First-principles data

SG4 gives SnZn$_{2}$SeS$_{3}$ (space group Cm, No. 8) a harmonic mean of the directional hole effective masses of 0.363 m0 and an enthalpy of mixing ΔH$_{mix}$ from the I-42m end members Zn$_{2}$SnSe$_{4}$ and Zn$_{2}$SnS$_{4}$ of 2.692 meV atom⁻¹. r2SCAN predicts that AlY$_{3}$Sb$_{4}$ (space group R3m, No. 160) (remark: doubtful) has a harmonic mean of the directional hole effective masses of 0.336 m0.